Computed values

- HfZrO$_{4}$ [Pc, #7], Ti substituting for Hf next to Y substituting for Zr ($\mathrm{Ti_{Hf}}$–$\mathrm{Y_{Zr}}$), polar orthorhombic phase, Hf and Zr in alternate (001) planes, charge 0, spin 1/2, about C1 symmetry, nucleus: O with 1 Ti at 2.03 Å, 1 Hf at 2.11 Å, 1 O at 2.23 Å and 1 Y at 2.38 Å, with the most spin: DFT-HSE06 (remark: a lower, rearranged state exists) p-projected spin magnetization within the atom's PAW sphere 0.420 electrons
- α-Al$_{2}$O$_{3}$, Rh substituting for Al ($\mathrm{Rh_{Al}}$), charge +1, spin 1/2, about C1 symmetry, nucleus: O with 3 Al at 1.86 to 2.01 Å and 1 Rh at 1.94 Å, 1.94 Å from the atom with the most spin: DFT-HSE06 p-projected spin magnetization within the atom's PAW sphere 0.049 electrons